First-principles data

[r2SCAN ΔSCF] amorphous InZnO_x (In/Zn = 5/1), metal atom (of those within 4 Å) whose 1s level changes most at an O vacancy (charge +2) (remark: not checked against measurements; a learned potential made the glass; without the cell's charged background, about 0.2 eV higher per unit of positive charge; some sites include a lasting rearrangement of the glass): avg. ΔBE(Zn 2p) (6 Zn sites, vs. mean Zn BE of the defect-free film) = 0.66 eV, minimum Zn 2p core-level shift (CLS) across 6 Zn sites, referenced to the mean Zn binding energy in the defect-free film = 0.44 eV, highest Zn 2p core-level shift among 6 Zn sites, relative to the mean Zn 2p binding energy of the defect-free film = 0.91 eV
[HSE06 ΔSCF on r2SCAN geometries] amorphous phase of In-Ga-Zn-O with 1:3:6 cation stoichiometry, Zn atom (neighbours O at 1.93, 2.03 and 2.32 Å; H at 1.62 Å; nearest metal Zn at 2.79 Å; 1.62 Å from the defect) at interstitial H (charge -1; as H on metal; nearest metals Zn at 1.6 Å, Zn at 1.8 Å, Ga at 2.5 Å, Zn at 3.1 Å and Zn at 3.3 Å) (remark: not checked against measurements; a learned potential made the glass; usually not the lowest form at this charge; without the cell's charged background, about 0.2 eV higher per unit of positive charge): ΔEB(Zn 2p) with respect to the pristine-film Zn average = 0.27 eV